First-principles data

PBEsol (partly with r2SCAN force constants) + T-matrix and Boltzmann transport run on 4H-carborundum, Co dopant on a C site, 4H phase, Co displaced from the quasi-cubic C site into an interstitial-vacancy-like geometry, +1 charge state, without phonon-electron scattering, isotropic average (remark: the same calculation in r2SCAN missed its lab check on dopants that give free carriers; the defect's scattering is probably a little low; from a small supercell, whose images affect the defect strongly; rough, as a distortion around the defect is nearly unstable) finished: critical defect concentration for a 10% drop in κ_L at 300 K = 1.9e+18 cm⁻³, critical defect concentration for a 50% drop in κ_L at 300 K = 2.7e+19 cm⁻³